With HSE12, we obtain for Mg₆NiO₈ (#225) a volume of 10 A^3/atom.